Computed values

With PBEsol on r²SCAN geometries, we obtain for Ga diffusion via vacancies in trigonal Ni$_{2}$Al$_{3}$ (P$\bar{3}$m1) (on the Ni sublattice, in a pair with one Ni vacancy) (remark: the same calculation in r2SCAN missed its lab check; the whole cell distorts, so it may depend on the cell's size; an upper bound) an activation energy of diffusion at a fixed vacancy concentration of 2.56 eV.
Calculations on Ir diffusion via vacancies in trigonal ditantalum carbide (P$\bar{3}$m1) (on the Ta sublattice, in a pair with one Ta vacancy) with PBEsol on r²SCAN geometries (remark: the same calculation in r2SCAN missed its lab check) yield an activation energy of diffusion at a fixed vacancy concentration of 2.01 eV.
With r2SCAN, we obtain for Bi diffusion via vacancies in orthorhombic titanium disilicide (Cmcm) (substituting for Si, with an Si vacancy partner, cell setting a < c < b) (remark: this method missed its lab check) an activation energy of diffusion at a fixed vacancy concentration of 0.36 eV.
Calculations on Na diffusion via vacancies in trigonal niobium subnitride (P$\bar{3}$1m) (on the Nb sublattice, in a pair with one Nb vacancy) with r2SCAN (remark: this method missed its lab check) yield an activation energy of diffusion at a fixed vacancy concentration of 3.25 eV.
With RPBE on r²SCAN geometries, we obtain for Sn diffusion via vacancies in cubic platinum dialuminide (Fm$\bar{3}$m) (on the Al sublattice, in a pair with one Al vacancy) (remark: the same calculation in r2SCAN missed its lab check) an activation energy of diffusion at a fixed vacancy concentration of 0.71 eV.
Calculations on Ir diffusion via vacancies in orthorhombic zirconium disilicide (Cmcm) (on Si's site, paired with a Si vacancy, axes c < a < b) with PBEsol on r²SCAN geometries (remark: the same calculation in r2SCAN missed its lab check) yield an activation energy of diffusion at a fixed vacancy concentration of 1.84 eV.
Calculations on Zr diffusion via vacancies in orthorhombic molybdenum hemicarbide (Pbcn) (substituting for Mo, with an Mo vacancy partner, cell setting a < c < b) with PBEsol on r²SCAN geometries (remark: the same calculation in r2SCAN missed its lab check) yield an activation energy of diffusion at a fixed vacancy concentration of 2.68 eV.
With r2SCAN, we obtain for Hf diffusion via vacancies in cubic OsAl (Pm$\bar{3}$m) (from substitutional Hf on the Os sublattice plus an Os vacancy, the most stable pair having Hf on an Al site) (remark: this method missed its lab check; an upper bound) an activation energy of diffusion at a fixed vacancy concentration of 2.79 eV.
Calculations on Sb diffusion via vacancies in cubic niobium(IV) carbide (Fm$\bar{3}$m) (on the C sublattice, in a pair with one C vacancy) with RPBE on r²SCAN geometries (remark: the same calculation in r2SCAN missed its lab check; the ideal crystal is unstable in this method) yield an activation energy of diffusion at a fixed vacancy concentration of 2.94 eV.
Calculations on Be diffusion via vacancies in orthorhombic rhodium monosilicide (Pnma) (Si-substitutional, in a pair with V_Si, axes chosen so that c > a > b) with RPBE on r²SCAN geometries (remark: the same calculation in r2SCAN missed its lab check) yield an activation energy of diffusion at a fixed vacancy concentration of 0.68 eV.
With PBEsol on r²SCAN geometries, we obtain for Sc diffusion via vacancies in hexagonal zirconium boride (P6/mmm) (on the Zr sublattice, in a pair with one Zr vacancy) (remark: the same calculation in r2SCAN missed its lab check; may not be converged with the cell's size) an activation energy of diffusion at a fixed vacancy concentration of 6.20 eV.
Calculations on Fe diffusion via vacancies in hexagonal molybdenum monocarbide (P$\bar{6}$m2) (on the Mo sublattice, in a pair with one Mo vacancy) with PBEsol on r²SCAN geometries (remark: the same calculation in r2SCAN missed its lab check) yield an activation energy of diffusion at a fixed vacancy concentration of 3.09 eV.
Calculations on Ga diffusion via vacancies in hexagonal tantalum disilicide (P6$_{2}$22) (on the Si sublattice, in a pair with one Si vacancy) with optB86b-vdW on r²SCAN geometries (remark: the same calculation in r2SCAN missed its lab check) yield an activation energy of diffusion at a fixed vacancy concentration of 0.73 eV.
Calculations on Sn diffusion via vacancies in hexagonal vanadium mononitride (P$\bar{6}$m2) (substituting for V, as a complex with a vacant V site) with r2SCAN (remark: this method missed its lab check; a structure wasn't relaxed in its final electronic state) yield an activation energy of diffusion at a fixed vacancy concentration of 1.89 eV.
Calculations on Cd diffusion via vacancies in cubic nickel monoaluminide (Pm$\bar{3}$m) (on the Al sublattice, in a pair with one Al vacancy) with RPBE on r²SCAN geometries (remark: the same calculation in r2SCAN missed its lab check; an upper bound) yield an activation energy of diffusion at a fixed vacancy concentration of 1.61 eV.
Calculations on Ga diffusion via vacancies in cubic purple gold (Fm$\bar{3}$m) (on the Al sublattice, in a pair with one Al vacancy) with r2SCAN (remark: this method missed its lab check) yield an activation energy of diffusion at a fixed vacancy concentration of 1.03 eV.